DFT-r2SCAN run on Mn4Fe3Al in Fmmm, #69, (100) face finished: surface energy = 1.89 J/m2
DFT-r2SCAN run on BeZnSn2As4 in I-4, #82, (121) face finished: surface energy = 0.78 J/m2
DFT-r2SCAN run on Cs2CdSnTe4 in I-42m, #121 finished: formation energy = -0.82 eV/atom
r2SCAN, with independent particles run on Ti2Nb5Mo4 in C2/m finished: film's extinction coefficient k at 193 nm = 2.92, film's refractive index n at 193 nm = 0.90, thickness for an optical density of 3 at 193 nm = 38 nm
DFT-r2SCAN run on Zr5O2N5 in C2/m, #12, (001) face finished: surface energy = 1.46 J/m2
DFT-r2SCAN run on MnPd5S in P4/mmm, #123 finished: bulk modulus = 156 GPa
r2SCAN+rVV10 run on 2H-WSe2 in P63/mmc finished: density = 9.15 g/cm³, energy above competing phases = -614 meV/atom, cohesive energy = 5.21 eV/atom [lab value: density = 9.2 g/cm³ (hexagonal, 298 K), cohesive energy = 5.13 eV per atom (heats of formation)]
DFT-r2SCAN run on AlNb3O9 in Pmc21, #26 finished: volume = 11.8 Å³/atom
DFT-PBEsol run on Ho2Re2C3 in C2/m, #12, (31-1) face finished: work function = 3.64 eV
strained cells' levels (r2SCAN, without spin-orbit coupling) run on β-GaSe in P63/mmc finished: holes' deformation potential = 3.4 eV
Meep, on r2SCAN run on LaGa2Al2 in I4/mmm, #139 finished: wire-grid extinction ratio at 193 nm = 9.5 dB, wire-grid transmittance at 193 nm = 29 %
r2SCAN+rVV10 run on Sc2NiSi in Amm2, #38 finished: shear modulus = 52 GPa, Young's modulus = 134 GPa
Boltzmann equation in the hybrid HSE06, with Bi's mass set to 127.6 run on Ga2BiP in I-42d, #122, temperature: 300, grain: 20, mass of: Bi, mass: 127.6 finished: mean width of the phonons, as a share of their frequency, at 300 K by the Boltzmann equation in HSE06, with one element's mass changed = 0.50 %, share of the lattice thermal conductivity that is tunnelling between modes at 300 K by the Boltzmann equation in HSE06, with one element's mass changed = 0.67 %, share of the heat-carrying phonons' scattering that is by four-phonon collisions at 300 K by the Boltzmann equation in HSE06, with one element's mass changed = 15.5 %, free path beyond which half of the heat is carried at 300 K by the Boltzmann equation in HSE06, with one element's mass changed = 209.6 nm
Boltzmann equation in r2SCAN run on SrGa2Te4 in Cccm, #66 finished: share of the lattice thermal conductivity that is tunnelling between modes at 300 K by the Boltzmann equation in r2SCAN = 5.26 %, ratio of the best direction's lattice thermal conductivity to the worst's at 300 K by the Boltzmann equation in r2SCAN = 2.08, lattice thermal conductivity in its worst direction at 300 K by the Boltzmann equation in r2SCAN = 1.13 W/(m K), mean width of the phonons, as a share of their frequency, at 300 K by the Boltzmann equation in r2SCAN = 1.58 %, mean lattice thermal conductivity at 300 K by the Boltzmann equation in r2SCAN = 1.54 W/(m K), mean lattice thermal conductivity in r2SCAN at 300 K in grains of 20 nm = 0.775 W/(m K)
PBEsol, for the best-conducting or the mean polarisation run on CrB-type LaGa in Cmcm, #63, wavelength: 633, thickness: 10 (remark: above a zero of ε1 at 0.25 eV that is too damped to count) finished: energy of the lowest plasmon for the best-conducting or the mean polarisation = 12.08 eV
r2SCAN with independent particles and HSE06's gap, at long wavelengths run on CuHgInTe3 in C2221, #20 finished: long-wave birefringence by independent particles = 0.055, long-wave refractive index by independent particles = 3.25